crystal, space group, functional, result
triclinic CsMg2(BF4)5, P-1, "r²SCAN, for its lowest face", surface energy 0.06 J/m²; ionisation energy of the face 8.99 eV
trigonal Na2Mo6Se3S3, P-3, "r²SCAN+rVV10, for its lowest face", surface energy 0.29 J/m²; ionisation energy of the face 3.91 eV
rhombohedral Sc8Hf2N9, R-3m, "r²SCAN, for its lowest face", surface energy 1.41 J/m²; work function 3.04 eV
Ti8IrPt7Ge8, F-43m, "r²SCAN, for its lowest face", surface energy 1.75 J/m²; work function 4.44 eV
monoclinic CsLa12Zn6Ge5AsO13, P21/m, "r²SCAN, for its lowest face", surface energy 0.36 J/m²; work function 1.67 eV
rhombohedral CeSmN2, R-3m, "r²SCAN, for its lowest face", surface energy 0.95 J/m²; work function 1.75 eV
rhombohedral AgTaO3, R-3, "r²SCAN, for its lowest face", surface energy 0.41 J/m²; ionisation energy of the face 5.56 eV
tetragonal Na2Y2Hg3, I4/mmm, "r²SCAN+rVV10, for its lowest face", surface energy 0.24 J/m²; work function 2.59 eV
cubic Sc4ON3, Pm-3m, "r²SCAN, for its lowest face", surface energy 1.37 J/m²; work function 1.86 eV
tetragonal Ta4W18SbP, P4mm, "PBEsol, for its lowest face", surface energy 0.54 J/m²; work function 4.74 eV
tetragonal Hf2Ta2Cu2Ge2Si4SeS, P4mm, "r²SCAN, for its lowest face", surface energy 0.26 J/m²; work function 4.77 eV
hexagonal In2Nb6P3S6, P-62m, "r²SCAN, for its lowest face", surface energy 0.06 J/m²; work function 4.29 eV
tetragonal Rh2TlAs2, I4/mmm, "r²SCAN, for its lowest face", surface energy 0.17 J/m²; work function 3.44 eV
tetragonal KLiBaGeO4, I-4, "r²SCAN, for its lowest face", surface energy 0.44 J/m²; ionisation energy of the face 4.48 eV
tetragonal Cs4PtSn9, I4mm, "r²SCAN+rVV10, for its lowest face", surface energy 0.14 J/m²; ionisation energy of the face 3.57 eV
Si, P-3m1, "r²SCAN, for its lowest face", surface energy 0.33 J/m²; ionisation energy of the face 4.57 eV
triclinic Ni3Mo4O15, P-1, "r²SCAN+U+rVV10, for its lowest face", surface energy 0.45 J/m²; ionisation energy of the face 8.63 eV
orthorhombic CsY30N30, Fmmm, "PBEsol, for its lowest face", surface energy 0.10 J/m²; work function 1.44 eV
trigonal KTi9Ta3C8O6, P31m, "r²SCAN, for its lowest face", surface energy 0.35 J/m²; work function 1.57 eV
orthorhombic La2NiSi, Pmmn, "r²SCAN, for its lowest face", surface energy 0.69 J/m²; work function 2.15 eV
trigonal GaTaW8Se3S15, P-3m1, "r²SCAN, for its lowest face", surface energy 0.03 J/m²; ionisation energy of the face 5.40 eV
tetragonal Ba2H2Te, I4/mmm, "r²SCAN+rVV10, for its lowest face", surface energy 0.49 J/m²; ionisation energy of the face 3.84 eV
tetragonal MnAl2Si, P4/nmm, "r²SCAN, for its lowest face", surface energy 1.06 J/m²; work function 4.07 eV
tetragonal CaN4, I41/amd, "r²SCAN+rVV10, for its lowest face", surface energy 0.34 J/m²; work function 2.31 eV